DFT results

Formula; Symmetry; Case; Theory; Result
CdBeS2; I-42d; (110) surface; r2SCAN; surface formation energy 0.54 J m-2
intermetallic LaMgRh; Pnma, #62; neutral La vacancy defect (Vac(La)); r2SCAN; change in net magnetic moment per vacancy 0.00 μB
KSbS2; C2/c, #15; -; the study of doping limits (r2SCAN+rVV10, against HSE06's band edges); n-type doping limit (E_CBM − E_F) 0.42 eV
Sc4AsTe3; Cmmm, #65; -; PBEsol; "G 40 GPa; Young's modulus (Y) 102 GPa"